## Ag interstitial in a-HfSiO4, defect charge +2, energetically preferred site of each cell, arithmetic mean over cells
DFT (r2SCAN) results
remark: a learned potential made the glass
Bader charge of Ag: 1.07 e
net spin moment: 1 μB